Calculated properties

Sr-substituted polar orthorhombic Hf0.5Zr0.5O2 with Sr on 3.12% of cation sites and 1.56% of the O sites vacant to compensate it, biaxially strained (+3%) (111) film, single Zr16Hf15SrO63 SQS, coherent polarization reversal by exchange of the polar and nonpolar spacer layers by DFT-PBEsol (remark: the same calculation in r2SCAN+rVV10 missed its lab check; real films switch at far lower fields) → ideal coercive field from the steepest point of the switching energy profile, forward 10.9 MV/cm, intrinsic coercive field for backward switching, from the steepest slope of the energy path 10.4 MV/cm